First-principles data

- stannite CuZn2InS4, +2.4% uniaxial strain parallel to [110]: HSE06 mean lateral strain ε_lat -0.725 %
- 9R-BaRuO3 (R-3m), +0.8% uniaxial strain along [0001]: r2SCAN mean lateral strain ε_lat -0.221 %